{"compound": "a-InGaZnO₄ cooled at a rate of 3 × 10¹² K/s", "system": "O atom (bonded to 1 In, 1 Ga and 2 Zn; to 1 In, 1 Ga and 1 Zn without the defect; 3.80 Å from the defect) at an O vacancy (charge 0; the missing O was bonded to 1 In and 2 Ga; nearest metals Ga at 1.7 Å, In at 1.9 Å, Ga at 2.4 Å, In at 3.3 Å and Ga at 3.4 Å)", "method": "DFT (r2SCAN)", "remark": "such values missed their lab check; a learned potential made the glass", "quadrupole coupling C_Q of ¹⁷O [MHz]": -2.20, "field-gradient asymmetry η": 0.62}
{"compound": "amorphous multicomponent oxide with In, Ga and Zn cations in a mole ratio of 3:1:1", "system": "O atom (bonded to 4 In at 2.09 to 2.36 Å), pristine structure from quench run 4", "method": "LAK on r2SCAN geometries", "remark": "such values missed their lab check; a learned potential made the glass", "quadrupole coupling C_Q of ¹⁷O [MHz]": 2.62}
{"compound": "amorphous multicomponent oxide with In, Ga and Zn cations in a mole ratio of 2:1:3", "system": "O atom (bonded to 4 Zn at 1.94 to 1.97 Å), pristine structure from quench run 1", "method": "r2SCAN with semicore states", "remark": "such values missed their lab check; a learned potential made the glass", "quadrupole coupling C_Q of ¹⁷O [MHz]": -1.68}
{"compound": "a-Ga₂O₃", "system": "O atom (bonded to 3 Ga; 2.97 Å from the defect) at interstitial H (charge -1; as a hydroxyl; nearest metals Ga at 2.4 Å, Ga at 2.4 Å, Ga at 2.8 Å, Ga at 3.0 Å and Ga at 3.3 Å)", "method": "LAK on r2SCAN geometries", "remark": "such values missed their lab check; a learned potential made the glass; metals trap two of the electrons, and in HSE06 such forms are almost never as stable as charge +1; includes a lasting rearrangement of the glass", "quadrupole coupling C_Q of ¹⁷O [MHz]": 5.11}
{"compound": "amorphous Ga-Zn oxide (Ga:Zn = 1:2)", "system": "O atom (bonded to 2 Ga and 1 Zn; 3.92 Å from the defect) at interstitial H (charge +1; as a hydroxyl; nearest metals Ga at 2.4 Å, Zn at 2.5 Å, Zn at 2.5 Å, Zn at 2.6 Å and Zn at 2.8 Å)", "method": "HSE06 on r2SCAN geometries", "remark": "such values missed their lab check; a learned potential made the glass; includes a lasting rearrangement of the glass", "quadrupole coupling C_Q of ¹⁷O [MHz]": 5.65}
{"compound": "amorphous In-Ga-Zn oxide (In:Ga:Zn = 4:2:3)", "system": "O atom (bonded to 1 In, 1 Ga and 1 Zn; 2.79 Å from the defect) at an O vacancy (charge 0; the missing O was bonded to 2 In, 1 Ga and 1 Zn; nearest metals In at 1.7 Å, Zn at 1.9 Å, In at 2.5 Å, Ga at 2.6 Å and Zn at 3.5 Å)", "method": "DFT (r2SCAN)", "remark": "such values missed their lab check; a learned potential made the glass; it may ionize in a larger cell", "quadrupole coupling C_Q of ¹⁷O [MHz]": 5.14, "field-gradient asymmetry η": 0.62}
{"compound": "amorphous multicomponent oxide with In, Ga and Zn cations in a mole ratio of 1:1:4", "system": "O atom (bonded to 2 Ga and 1 Zn; 2.90 Å from the defect) at an O vacancy holding one H (charge -1; as H on metal; the missing O was bonded to 1 In and 3 Zn; nearest metals Zn at 1.6 Å, Zn at 1.8 Å, In at 2.0 Å, Zn at 2.1 Å and Zn at 3.5 Å)", "method": "DFT (r2SCAN)", "remark": "such values missed their lab check; a learned potential made the glass; it may ionize in a larger cell; metals trap two of the electrons, and in HSE06 such forms are almost never as stable as charge +1", "quadrupole coupling C_Q of ¹⁷O [MHz]": 3.69, "field-gradient asymmetry η": 0.44}
{"compound": "amorphous In-Ga oxide (In:Ga = 1:5)", "system": "O atom (bonded to 2 In and 1 Ga; 2.84 Å from the defect) at an O vacancy holding one H (charge +1; as H on metal; the missing O was bonded to 1 In and 3 Ga; nearest metals Ga at 2.0 Å, In at 2.3 Å, Ga at 2.4 Å, Ga at 2.9 Å and In at 3.6 Å)", "method": "LAK on r2SCAN geometries", "remark": "such values missed their lab check; a learned potential made the glass", "quadrupole coupling C_Q of ¹⁷O [MHz]": 4.42}
{"compound": "amorphous multicomponent oxide with In, Ga and Zn cations in a mole ratio of 3:1:2", "system": "O atom (bonded to 3 In and 1 Zn; 3.38 Å from the defect) at an O vacancy (charge +2; the missing O was bonded to 1 In, 1 Ga and 2 Zn; nearest metals Zn at 2.3 Å, In at 2.7 Å, Zn at 2.7 Å, Ga at 2.9 Å and Ga at 3.3 Å)", "method": "DFT (r2SCAN)", "remark": "such values missed their lab check; a learned potential made the glass", "quadrupole coupling C_Q of ¹⁷O [MHz]": 2.90, "field-gradient asymmetry η": 0.71}
{"compound": "a-In₂O₃", "system": "O atom (of a hydroxyl; neighbours In at 2.13 Å (which has 6 O), In at 2.29 Å (6 O), In at 2.36 Å (6 O); H at 0.997 Å; 1.0 Å from the defect) at interstitial H (charge -1; as a hydroxyl; nearest metals In at 2.6 Å, In at 2.7 Å, In at 2.8 Å, In at 2.9 Å and In at 2.9 Å)", "method": "DFT (r2SCAN)", "remark": "such values missed their lab check; a learned potential made the glass; it may ionize in a larger cell; metals trap two of the electrons, and in HSE06 such forms are almost never as stable as charge +1; includes a lasting rearrangement of the glass", "quadrupole coupling C_Q of ¹⁷O [MHz]": -4.41, "field-gradient asymmetry η": 0.29}
{"compound": "amorphous In-Ga oxide (In:Ga = 3:1)", "system": "O atom (bonded to 3 In at 2.00 to 2.10 Å), defect-free, quenched sample 2", "method": "DFT (r2SCAN)", "remark": "such values missed their lab check; a learned potential made the glass", "quadrupole coupling C_Q of ¹⁷O [MHz]": 4.73, "field-gradient asymmetry η": 0.27}
{"compound": "amorphous multicomponent oxide with In, Ga and Zn cations in a mole ratio of 2:1:1", "system": "O atom (of a hydroxyl; neighbours Ga at 1.94 Å (which has 5 O), In at 2.20 Å (6 O); H at 0.985 Å; 0.99 Å from the defect) at interstitial H (charge -1; as a hydroxyl; nearest metals Ga at 2.5 Å, Ga at 2.6 Å, In at 2.7 Å, In at 2.7 Å and In at 2.8 Å)", "method": "HSE06 on r2SCAN geometries", "remark": "such values missed their lab check; a learned potential made the glass; metals trap two of the electrons, and in HSE06 such forms are almost never as stable as charge +1; includes a lasting rearrangement of the glass", "quadrupole coupling C_Q of ¹⁷O [MHz]": -4.60, "field-gradient asymmetry η": 0.76}
{"compound": "amorphous oxide of In and Zn in the atomic ratio 1:2", "system": "O atom (bonded to 4 Zn at 1.96 to 2.24 Å), pristine structure from quench run 2", "method": "DFT (r2SCAN)", "remark": "such values missed their lab check; a learned potential made the glass", "quadrupole coupling C_Q of ¹⁷O [MHz]": -2.89, "field-gradient asymmetry η": 0.82}
{"compound": "amorphous multicomponent oxide with In, Ga and Zn cations in a mole ratio of 1:2:1", "system": "O atom (bonded to 1 In, 1 Ga and 1 Zn at 1.92 to 2.03 Å), pristine structure from quench run 3", "method": "r2SCAN with semicore states", "remark": "such values missed their lab check; a learned potential made the glass", "quadrupole coupling C_Q of ¹⁷O [MHz]": 3.59}
{"compound": "amorphous multicomponent oxide with In, Ga and Zn cations in a mole ratio of 5:1:3", "system": "O atom (bonded to 3 In; 3.28 Å from the defect) at an O vacancy (charge 0; the missing O was bonded to 2 In, 1 Ga and 1 Zn; nearest metals In at 1.6 Å, In at 2.0 Å, Zn at 2.5 Å, Ga at 2.8 Å and Zn at 3.6 Å)", "method": "DFT (r2SCAN)", "remark": "such values missed their lab check; a learned potential made the glass", "quadrupole coupling C_Q of ¹⁷O [MHz]": 4.65, "field-gradient asymmetry η": 0.11}
{"compound": "amorphous oxide of In and Ga in the atomic ratio 1:1", "system": "O atom (bonded to 3 In; 3.67 Å from the defect) at interstitial H (charge -1; as a hydroxyl; nearest metals Ga at 2.4 Å, Ga at 2.5 Å, In at 2.7 Å, In at 2.7 Å and Ga at 2.7 Å)", "method": "HSE06 on r2SCAN geometries", "remark": "such values missed their lab check; a learned potential made the glass; metals trap two of the electrons, and in HSE06 such forms are almost never as stable as charge +1; includes a lasting rearrangement of the glass", "quadrupole coupling C_Q of ¹⁷O [MHz]": 5.34}